First-principles data

DD-PBE0 on HSE06 geometries run on w-AlN, Zn–vacancy defect pair (Zn_Al–V_Al), charge -1, spin 3/2, about Cs symmetry, nucleus: Al with 4 N at 1.86 to 1.89 Å, 5.02 Å from the atom with the most spin, mean of 2 alike finished: quadrupole coupling eQVzz/h of ²⁷Al = -2.77 MHz, net spin on the atom (in its Voronoi cell) = -0.001 electrons
PBEsol on HSE06 geometries run on corundum (Al2O3), Ca–H defect pair (Ca_Al–H_i), charge +1, spin 1/2, about C1 symmetry, nucleus: Al with 6 O at 1.79 to 2.24 Å, 2.24 Å from the atom with the most spin finished: quadrupole coupling eQVzz/h of ²⁷Al = -7.68 MHz, net spin on the atom (in its Voronoi cell) = -0.002 electrons